DFT results

| compound | case | theory | remark | EB(Hf 4f7/2) − EB(substrate Hf 4f7/2) [eV] | ΔBE_initial(Hf 4f7/2) vs. substrate peak [eV] | ΔBE_final(Hf 4f7/2) vs. substrate peak [eV] |
|---|---|---|---|---|---|---|
| bare monoclinic HfO2(001) | surface Hf atom (bonded to 6 O, and to N of the adsorbate; 1.1 Å below the adsorbate-free surface's top heavy atom) beside reacted SiMe3(NHSiMe3) (split into C3H10NSi (on Hf) and C3H9Si (on O)), coverage 0.95 per nm² | r2SCAN ΔSCF on r2SCAN+rVV10 geometries | its lab check passed, but had no case like this; the surface is metastable, as it has a lower form; other products may be lower; less sure for a transition metal in a compound | -0.20 | -0.20 | 0.00 |